Calculated properties

Crystal; Space group; Theory; Remark; Result
Ni9Zn2Ga; P4/mmm; r2SCAN; -; "shear modulus 80.9 GPa; Young's modulus 213 GPa; Poisson ratio 0.32; density 9.13 g/cm³; hydrostatic bulk modulus 196 GPa; universal anisotropy index 1.7"
Hf5O2; C2/c; r2SCAN; -; "electrons per atom (filled shells, Hf 5d) 2.8; band centre from the Fermi level (filled shells, Hf 5d) -2.13 eV; electrons per atom (filled shells, O 2p) 4.8; band centre from the Fermi level (filled shells, O 2p) -7.56 eV"
Ba4Ir3O10; Cmce; r2SCAN; -; "states at the Fermi level per eV per atom of its element (Ba 5d) 0.009; states at the Fermi level per eV per atom of its element (Ir 5d) 0.21; states at the Fermi level per eV per atom of its element (O 2p) 0.047"
CuMnWO6; P4_2nm; r²SCAN+U; -; "electrons per atom (filled shells, O 2p) 4.9; band centre from the valence band top (filled shells, O 2p) -3.56 eV"
Bi2Ir2O7; Fd-3m; r2SCAN; -; "permittivity at 633 nm (ε1) 1.9; permittivity at 633 nm (ε2) 1.7"
CrPt5; P-62m; r2SCAN; -; "mean Bader charge (Cr) 1.19 e; mean Bader charge (Pt) -0.24 e"
Y3Mg2RhIr2In; Amm2; r2SCAN; -; "width of hyperbolic range 0.00 eV; mean interband ε2 from 800 to 2500 nm 39"
CoPt5P; P4/mmm; r2SCAN; -; "electrons per atom (filled shells, Co 3d) 7.5; band centre from the Fermi level (filled shells, Co 3d) -2.88 eV; electrons per atom (filled shells, Pt 5d) 8.9; band centre from the Fermi level (filled shells, Pt 5d) -3.54 eV; electrons per atom (filled shells, P 3p) 3.5; band centre from the Fermi level (filled shells, P 3p) -6.27 eV"
Sr2InSn; Fm-3m; r2SCAN; metallic, and in good metals electrons carry most of the heat; "bulk over shear modulus 2.32; longitudinal sound speed 3.16 km/s; transverse sound speed 1.65 km/s; mean sound speed 1.85 km/s; Debye temperature 171 K; minimum lattice thermal conductivity 0.35 W/(m K)"
C3H4BN2Cl3; P-1; r²SCAN+rVV10; -; "electron density of states mass 2.9 m_e; effective density of conduction states at 300 K 1.3e+20 per cm³; distance to the next conduction band 0.11 eV; hole mass 4.1 m_e; hole density of states mass 4.7 m_e; effective density of valence states at 300 K 2.6e+20 per cm³"
AgSn2TeS3; R-3m; r²SCAN+rVV10; -; distance to the next valence band 0.81 eV
MnCu4Zn; C2/m; r2SCAN; -; states at the Fermi level 0.28 per eV per atom
Rb3Tl3HgCl8; R-3m; r²SCAN+rVV10; -; energy of formation -1.54 eV per atom
BaInBi3; Pmn2_1; r²SCAN+rVV10; -; "width of hyperbolic range 0.00 eV; mean interband ε2 from 800 to 2500 nm 36"
La3ScSn12; P4/mmm; r2SCAN; -; states at Fermi level with spin-orbit coupling 0.64 per eV per atom
VRu3P2; Pmc2_1; r2SCAN; -; "nearest neighbours (Ru–P) 2.25 Å; nearest neighbours (V–P) 2.43 Å"
Eu2Ta2O7; Cmcm; r2SCAN; -; spin polarisation of current -48 %
Sr5RhAg2; C2/c; r2SCAN; -; "field gradient Vzz (Rh) -2.17 ×10²¹ V/m²; field gradient's asymmetry (Rh) 0.95; field gradient Vzz (Ag) -2.73 ×10²¹ V/m²; field gradient's asymmetry (Ag) 0.95"
Mg2In3Sn4; C2/m; r2SCAN; -; "interband ε2 (0.5 eV) 85; interband ε2 (0.75 eV) 85; interband ε2 (1 eV) 87; interband ε2 (1.25 eV) 59; interband ε2 (1.5 eV) 45; interband ε2 (2 eV) 31"
Hf8Pd3Ag; P4/mmm; r2SCAN; -; "field gradient Vzz (Ag) -7.06 ×10²¹ V/m²; field gradient's asymmetry (Ag) 0.00"
Sn4Bi; R-3m; r²SCAN+rVV10; -; resistivity times mean free path along worst axis 9.27 ×10⁻¹⁶ Ω m²
Ba2PtGa3; Fmmm; r2SCAN; -; "electrons per atom (filled shells, Ba 5p) 6.0; band centre from the Fermi level (filled shells, Ba 5p) -13.68 eV; electrons per atom (filled shells, Pt 5d) 9.2; band centre from the Fermi level (filled shells, Pt 5d) -2.95 eV; electrons per atom (filled shells, Ga 4s) 1.3; band centre from the Fermi level (filled shells, Ga 4s) -6.23 eV"
Bi2O(SO4)2; P-1; r2SCAN; -; "elastic constant (C45) -0.7 GPa; elastic constant (C46) 0.2 GPa; elastic constant (C56) 0.1 GPa"
U2Ru3Be; R-3m; r2SCAN; -; "states at the Fermi level per eV per atom of its element (U 6d) 0.35; states at the Fermi level per eV per atom of its element (U 5f) 1.77; states at the Fermi level per eV per atom of its element (Ru 4d) 0.39"
Ag9In2Sn; P4/mmm; r2SCAN; -; "unscreened plasma energy of free electrons 7.62 eV; least unscreened plasma energy over polarisations 7.23 eV; plasmonic quality −ε1/ε2 at 633 nm 3.2; sunlight absorbed by an opaque piece 17 %; daylight through a 10 nm film 41 %; width of hyperbolic range 0.00 eV"
Ca2AgGa3; Cm; r2SCAN; -; "absorption of a small sphere in water (400 to 700 nm) 15 μm²/μm³; absorption of a small sphere in water (700 to 1350 nm) 5.0 μm²/μm³"
Ac2AgIrO8; P-1; r2SCAN; -; sizes of spin moments (with spin-orbit coupling, Ir) 0.47 μB
Zr4InSnC2; P-6m2; r2SCAN; -; volume 18.2 Å³ per atom
huntite-type GdGa3(BO3)4; -; r2SCAN; -; "mean Bader basin volume (Gd) 14.4 Å³; mean Bader basin volume (Ga) 6.9 Å³; mean Bader basin volume (B) 1.4 Å³; mean Bader basin volume (O) 12.7 Å³"
Li3NpSb2Se6; C2/m; r2SCAN; -; "electron density of states mass 1.4 m_e; effective density of conduction states at 300 K 4.1e+19 per cm³; distance to the next conduction band of its spin 0.08 eV; hole mass 14 m_e; hole density of states mass 11 m_e; effective density of valence states at 300 K 8.8e+20 per cm³"
Rb2ZnSn; Cmcm; r2SCAN; -; "electrons per atom (filled shells, Sn 5p) 4.0; band centre from the valence band top (filled shells, Sn 5p) -1.14 eV"
Co3(PO4)4; P2_1/c; r²SCAN+U; -; distance to the next valence band of its spin 0.00 eV